Simulation summary

Sc10Ge3As3 in P-62m, neutral Sc vacancy (next to 3 As, 2 Ge and 10 Sc), 32-atom cell; DFT-r2SCAN; avg. 1NN radial relaxation around the defect (+ outward, − inward) -0.014 angstrom; maximum host-atom displacement Δr$_{max}$ 0.132 angstrom
InAlPAs in No. 24, Ge-for-Al substitution, 1 in 8; DFT-r2SCAN; substitution energy E$_{sub}$ 2.19 eV